AlNOF4 (space group P21) | BSE on r²SCAN | O K-edge XLD: 14.05 Mb | BSE core-exciton binding energy of the first O K-edge peak: 6.9 eV
LaTa2O6 (space group P4/mmm) | DFT-r2SCAN | ΔE_f: -3.29 eV/atom
Ge10Te3 (space group Im-3) | r²SCAN+rVV10 | magnetic moment per atom: 0.00 μ_B/atom
B3N2 (space group I-43d) | r²SCAN with independent particles and HSE06's gap | spread in the absorption edge across light polarizations: 0.00 eV | IPA optical dielectric constant: 4.67 | theoretical maximum solar cell efficiency for a film 500 nm thick: 6.8 % | linear absorption coefficient at a wavelength of 589 nm: 0.00 per μm
TiTaO3N (space group P21/c), (211)-oriented surface | DFT-r2SCAN | surface energy per unit area: 1.30 J/m2
Ba2Te7O16 (space group C2), (201)-oriented surface | DFT-r2SCAN | surface energy per unit area: 0.40 J/m2
cubic barium zirconium oxide | HSEsol, of the electrons alone, at long wavelengths | refractive index n: 2.071 | birefringence: 0.000
LiSrAgSiS4 (space group I-4), (100) surface | r²SCAN+rVV10 | IP: 5.88 eV
Y2TeSe (space group R-3m) | r²SCAN+rVV10 | average volume per atom: 26.3 Å3/atom
Ag2NiGa2Te5 (space group C2) | r²SCANh | magnetic moment per atom: 0.00 μ_B/atom
Mg3FeO4 (space group Pm-3m) | r²SCAN+U | shear modulus G: 84 GPa | E: 217 GPa
KInO2 (space group R-3m), temperature: 600, bands: hse06, doping: 21 | r²SCAN's bands fitted to HSE06's (with spin-orbit coupling) | HSE06+SOC band gap of the bands used (negative for band overlap): 3.72 eV
Ga3AlSb2As2 (space group P-4m2) | r²SCAN+rVV10 | shear modulus G: 39 GPa | E: 98 GPa
Ta3V3C (space group Fd-3m) | DFT-r2SCAN | shear modulus G: 99 GPa | E: 260 GPa
Mg2HfB6 (space group Cmmm) | phonons alone in r²SCAN, at 300 K | electronic mean free path ℓ at T = 300 K calculated with r²SCAN: 18.8 nm
CdZn3Mn4S8 (space group P1) | DFT-r2SCAN | average volume per atom: 21.2 Å3/atom
Co3Al2Ge2 (space group R-3m) | DFT-r2SCAN | minimum Grüneisen parameter of zone-center modes above 50 cm⁻¹: 1.42 | Grüneisen parameter γ of the highest Γ-point mode: 1.74 | pressure coefficient of the highest zone-center phonon frequency: 3.81 cm⁻¹ per GPa | ω_max(Γ) without LO-TO splitting: 368 cm-1 | pressure derivative of the highest Raman-active phonon frequency: 3.81 cm⁻¹ per GPa | bulk modulus B under hydrostatic conditions: 168 GPa
Rb12Th6Se19 (space group P1) | DFT-HSE06 | calculated E_g (direct): 2.95 eV | calculated energy gap including spin-orbit interaction: 2.88 eV
Na2Pt3Pb5 (space group Cmc21) | isotropic Eliashberg theory in r²SCAN | isotropic Migdal–Eliashberg critical temperature: 1.9 K
PdSn4 (space group Ccce), (010) surface | DFT-r2SCAN | workfunction: 4.15 eV
TaNbMoSi6 (space group C222) | Meep, on r²SCAN (remark: a lower bound) | wire-grid polarisation extinction ratio for 365 nm light: 67.6 dB
stishovite (silicon(IV) oxide), temperature: 300, bands: hse06, carriers: electrons, doping: 19 | AMSET (r²SCAN's bands fitted to HSE06's, with spin-orbit coupling) | AMSET electron drift mobility at T = 300 K: 357 cm² V⁻¹ s⁻¹ | electron mobility μ_e at 300 K along the second-highest-mobility axis (AMSET): 325 cm² V⁻¹ s⁻¹ | polar optical phonon (POP) fraction of intrinsic electron scattering at 300 K: 59 % | 1/τ_POP (electrons, pure crystal, 300 K): 6.5 per ps | electron mobility at n = 10¹⁹ cm⁻³ and 300 K (AMSET): 128 cm² V⁻¹ s⁻¹ | electrical conductivity σ calculated with AMSET for 10¹⁹ cm⁻³ electron doping at 300 K: 204 S/cm [experiment: SiO2 (amorphous, vitreous): electron mobility 20 cm²/(V s) (approximate value)]
Ca7Ge4Cl28 (space group P-1), gap: G0W0 | G0W0 from r²SCAN | calculated E_g^dir (G0W0, no excitonic effects): 6.89 eV
Ba(IO3)2·H2O (space group P-1) | an optimally tuned hybrid with spin-orbit coupling | calculated energy gap: 6.75 eV
SrCa3Al2Ge2O12 (space group P-4m2) | r²SCAN+rVV10, from the Fermi surface | mean plasma energy ħω_p: 2.53 eV
Ba4Zn4Sn19 (space group I-43m), temperature: 600, bands: hse06, carriers: holes, doping: 19 | phonons at Γ and the response to a field (r²SCAN) | static dielectric constant used in AMSET: 42.7 | effective PO phonon energy ħω_PO: 7 meV
Na12Li4In4GeTe12 (space group I23) | DFT-HSE06 | calculated E_g (direct): 1.92 eV | mass density: 4.00 g/cm³
Lu4SiAsSe2 (space group P2/m), spin-orbit: if heavy | the bands' velocities (r²SCAN, with PBEsol's spin-orbit correction) | r2SCAN plasma frequency: 4.01 eV
InGaTeO6 (space group P312), (0001)-oriented surface | DFT-r2SCAN | IP: 7.94 eV
TlSe-type InGaTe2 | r²SCAN+rVV10 | bulk modulus B_0: 25 GPa
CoNi2Pt2 (space group C2/m) | r²SCAN+rVV10 | width of the photon-energy range with indefinite permittivity: 0.00 eV | chroma in the L*a*b* color space: 2 | L*: 86 | a*: -1 | CIELAB b*: 2 | minimum ħω_p over polarizations: 5.45 eV
Al2S3 (space group Pnma) | DFT-r2SCAN | calculated energy gap: 3.44 eV [experiment: Al2S3 (α, P61): band gap 4.1 eV (300 K)]